DFT results

| Formula | Symmetry | Case | Method | Remark | Result |
|---|---|---|---|---|---|
| m-hafnium oxide | - | calcium incorporated on the hafnium sublattice, -2 charge state, excluding phonon scattering by free carriers, isotropic average | PBEsol (partly with r²SCAN force constants) + T-matrix and Boltzmann transport | the same calculation in r2SCAN missed its lab check on dopants that give free carriers; the defect's scattering is probably a little low; the host's anharmonic force constants fit less well than usual | κ$_{L}$ at 300 K with 1 × 10¹⁷ defects/cm³ 13.1 W/m-K; κ$_{L}$ at 300 K with 1 × 10¹⁸ defects/cm³ 13.1 W/m-K; lattice thermal conductivity κ$_{l}$ (300 K, 1e19 defects/cm³) 12.9 W/m-K; phononic thermal conductivity at 300 K with 1 × 10²⁰ defects per cubic centimeter 11.6 W/m-K; κ$_{L}$ at 300 K with 1 × 10²¹ defects/cm³ 7.07 W/m-K |
| low-density a-InGaZnO$_{4}$ (ρ = 5.53 g/cm³) | - | O vacancy (charge +1; the missing O was bonded to 3 In and 1 Ga; nearest metals Ga at 2.2 Å, In at 2.3 Å, In at 2.4 Å, In at 2.8 Å and In at 3.0 Å) | LAK on r²SCAN geometries | not checked against measurements; a learned potential made the glass; this form is never the stable one in HSE06 | standard deviation of the full EPR spectrum due to In, Ga and H hyperfine splittings 557.6 mT; residual In, Ga and H hyperfine-induced ESR width without the dominant nucleus (SD of the full spectrum about its centre) 5.7 mT; spin participation number divided by the number of atoms in the cell (N ≈ 170) 0.032 |
| Σ59 (553)[1-10] symmetric tilt grain boundary in CsCl-type NiAl | - | - | PBEsol + Landauer transport | the same calculation in r2SCAN missed its lab check on pure metals' clean boundaries | specific resistance 0.795 fΩ m²; average probability of electron reflection 45.9 %; Landauer conductance divided by cross-sectional area 0.5780 ×10¹⁵ S/m² |
| gaseous BH3(PH3) | - | name: trihydrido(phosphine)boron | ωB97M-V//ωB97X-D3(BJ) | not checked against measurements; the ion is at best metastable | vertical detachment energy of the anion (weakly bound fragments) 2.54 eV |
| Mo/Ta(110), single adatom at a close-packed step | - | - | DFT-PBEsol | - | energy at the lower step edge relative to the terrace -1.244 eV |
| elementary step cyclo[C(CH$_{2}$CH$_{3}$)CH$_{2}$CH$_{2}$CH$_{2}$CH]* → cyclo[C(CH$_{2}$CH$_{3}$)CH$_{2}$CH$_{2}$CHCH]* + H* on the Ru(0001) surface | - | - | rev-vdW-DF2 | this method missed its lab check | activation energy from the adsorbed reactant 0.23 eV; E$_{TS}$ relative to the gas-phase reactant -1.37 eV |
| O at an interstitial site in amorphous In-Ga-Zn oxide (In:Ga:Zn = 3:1:1 at. ratio) | - | at a site where it rests at charge 0 as a peroxide ion, with O bonded to Ga at 1.89 Å, In at 2.23 Å, and O bonded to Zn at 2.03 Å, In at 2.24 Å, Fermi level at the conduction band minimum, against ½O2 | DD-PBE0 | a learned potential made the glass; not checked against measurements, and a related check on crystals missed; one site in one model | E$_{form}$, charge state 0 0.53 eV; E$_{form}$, charge state -2 -1.05 eV |
| amorphous indium gallium zinc oxide with an atomic ratio of In:Ga:Zn = 1:2:1 | - | O atom (bonded to 1 In and 2 Ga; 2.83 Å from the defect) at interstitial H (charge -1; as a hydroxyl; nearest metals Ga at 2.4 Å, In at 2.5 Å, Ga at 2.8 Å, Ga at 2.9 Å and In at 3.0 Å) | HSE06 on r²SCAN geometries | such values missed their lab check; a learned potential made the glass; it may ionize in a larger cell; metals trap two of the electrons, and in HSE06 such forms are almost never as stable as charge +1; includes a lasting rearrangement of the glass | ¹⁷O C_Q 5.22 MHz |
| Si2H6 adsorbed on Mo(110) precovered with 8.0 O per nm² | - | 1.12 nm² cell | r²SCAN+rVV10//rev-vdW-DF2 | the same calculation in rev-vdW-DF2 missed its lab check on clean surfaces; the layer rearranges into a higher form than its reference, and a lower one may exist; an adsorbate has partly split; an adsorbed state may be short-lived; it may split as it lands | chemisorption or physisorption energy (negative if bound) -2.66 eV |
| single iridium adatom on bare TiN(111) ending in Ti | - | - | r²SCAN+rVV10 | this method missed its lab check on barriers; the program warned about an electronic state; the slab's magnetism may be an artefact | lowest hopping diffusion barrier 0.346 eV |
| monoclinic gallium oxide | C2/m | β-gallia structure, lattice parameters b < c < a, monoclinic angle 104°, uniaxially strained normal to the (001) plane, laterally clamped | DFT (r2SCAN) | - | strain energy at 1.2% tensile strain 1.6 meV atom⁻¹; strain energy at 3% tensile strain 9.8 meV atom⁻¹; strain energy at 6% tensile strain 38.4 meV atom⁻¹; strain energy at 7.5% tensile strain 58.9 meV atom⁻¹; strain energy at 9% tensile strain 83.1 meV atom⁻¹ |
| gas-phase dissociation W(CO)4(NCMe) → W(CO)3(NCMe) + CO | - | NCMe: acetonitrile | B2GP-PLYP-D3(BJ)//ωB97X-D3(BJ) | not checked against measurements | bond cleavage energy at 0 K 1.92 eV |
| clean C54-TiSi$_{2}$(001) | - | reaction Mo(cht)(CO)3 → C10H7MoO3* + H* (by C-H scission; Mo(cht)(CO)3 = tricarbonyl(cycloheptatriene)molybdenum), 1.57 nm² surface unit cell, gas-phase pressure of 10 Pa | transition-state theory on r²SCAN+rVV10 | this method missed its lab check on sticking probabilities; a lower path may exist; a lower, reacted state exists; other bonds change too; the slab has a lower form | common logarithm of the rate coefficient for the reverse process (per second) at 250 °C 9.6; decadic logarithm of the reaction probability per incident molecule at 250 °C 0.0 |
| adsorbed SiCl + adsorbed H → adsorbed HCl + adsorbed Si over Cu(111) | - | - | r²SCAN+rVV10//rev-vdW-DF2 | not checked against measurements | energy of reaction with all species adsorbed separately 1.64 eV |
| W on the Si site at the (112)[1-10] symmetric tilt grain boundary in C11b WSi$_{2}$ | - | 1 antisite/0.82 nm² | DFT (r2SCAN) | not checked against measurements | Rice-Wang change in work of separation per antisite atom, with the antisite atom at its most stable site on either fracture surface (negative = embrittling) 0.18 eV; change in work of separation normalised per unit area, antisite at its most stable site on either fracture surface 0.04 J/m^2; free-surface segregation energy in WSi$_{2}$, antisite at its most stable site on either fracture surface, referenced to a bulk substitutional site (negative if bound) -2.59 eV |
| vacancy-compensated Mg-doped Pca2₁ HfO$_{2}$, Mg on 3.12% of cation sites and vacancies on 1.56% of O sites | - | coherently strained (111) film, -1% biaxial, disorder represented by one Hf$_{31}$MgO$_{63}$ quasirandom cell, single ferroelectric domain, 1-axis long, 3-axis parallel to the fluorite-referenced polarization | DFT-PBEsol | not checked against measurements | second-order elastic constant C44 87 GPa; second-order elastic constant C55 88 GPa; second-order elastic constant C66 126 GPa |